- orthorhombic Ni2Pd3PtSi3 (#38): PBEsol bulk modulus 212 GPa
- trigonal Ga2InSbAs2 (#156), neutral vacancy on the antimony sublattice, 24-atom cell: LDA (remark: doubtful) density of states within about 0.4 eV of the Fermi level 0.126 states/eV per atom